DFT results

Be4 Se1 Te4 Zn1 [#44] was studied in DFT-r2SCAN, where its harmonic mean of the directional hole effective masses equals 0.331 mₑ.
Al4 Ni3 Ru1 [#123] was studied in SevenNet-0 (machine-learned potential) (remark: without LO-TO splitting), where its highest Γ-point phonon frequency equals 372 cm⁻¹.
Within PET-OMat-S (machine-learned potential), Ag1 Co2 Hf2 [#127] is found to have a cell volume per atom of 16.1 Å3/atom.
Within PET-OMat-S (machine-learned potential), Cr2 Ir1 [#12] is found to have a bulk modulus of 260 GPa.
Nb2 Se2 Si1 [#166] was studied in rev-vdW-DF2, where its cell volume per atom equals 20.1 Å3/atom.
Within DFT-r2SCAN, Au1 Co1 Mn2 Sb2 [#115] is found to have a density of states within about 0.2 eV of the Fermi energy of 0.413 states/eV per atom, a degree of spin polarisation around EF of 28.30 % and a largest atomic spin magnetic moment of 4.030 μ_B.
Within DFT-r2SCAN, MnGeN2 (manganese germanium nitride) [#194] is found to have a cell volume per atom of 10.7 Å3/atom.
MgY2Ag [P4/mmm] was studied in DFT-r2SCAN, where its density of states within about 0.2 eV of the Fermi energy equals 0.900 states/eV per atom and its Fermi velocity averaged over the Fermi surface equals 3.108 10⁵ m/s.
Within MACE-MPA-0 (machine-learned potential), Al3 As1 Ga1 P3 [#156] is found to have a heat of formation of -0.54 eV per atom.
Within DFT-r2SCAN, Cl6 Ir1 K1 Mg1 [#149] is found to have a harmonic mean of the directional hole effective masses of 3.308 mₑ and a median photon energy hν for optical transitions of 9.694 eV.
Within PET-OMat-S (machine-learned potential), Cs2Au2HfSe4 [C222] is found to have a lowest q = 0 optical phonon frequency ν_opt (minus sign if imaginary) of 25.01 cm⁻¹.
W3SiC [Cmcm] was studied in optB88-vdW (remark: doubtful: it includes the strain energy of another functional's geometry), where its heat of formation equals 0.04 eV per atom.
Within DFT-PBEsol, Fe1 H6 Li1 Na2 [#164] (spins up-up-down) is found to have a largest atomic spin magnetic moment of 1.094 μ_B and a relative energy ΔE (FM start = 0) of 2.384 meV per Fe atom.
C6H8N2 [#14] was studied in rVV10, where its harmonic mean of the directional hole effective masses equals 1.641 mₑ.
C7H10NO5P [#2] was studied in r²SCAN+D3(BJ), where its theoretical Eg (direct) equals 3.931 eV.
Al5 Ga3 N8 [#21] (-0.75% uniaxial strain along [100]) was studied in DFT-PBEsol, where its strain energy Es equals 0.779 meV atom⁻¹ and its stress along the uniaxial loading direction (positive for tension) equals -3.693 GPa.